According to DFT (r2SCAN), Sc3Ga5O12 (Cm) has an electronic permittivity by r2SCAN of 3.85.

At the DFT (r2SCAN) level, Li4Sc2O5 (Cmmm) shows a shear modulus of 89 GPa and a Young's modulus of 218 GPa.

According to DFT (r2SCAN), Hf5Zr5Ga6 (Amm2) has a volume of 20.0 Å³ per atom.

Experiment gives Ga0.75Al0.25As (alloy, F-43m) a band gap of 1.81 eV (film, 300 K, direct, reflectivity). According to hybrid DFT (HSE06), luzonite-type Ga<sub>3</sub>AlAs<sub>4</sub> has a calculated least direct gap of 1.75 eV and a calculated band gap with spin-orbit coupling of 1.63 eV.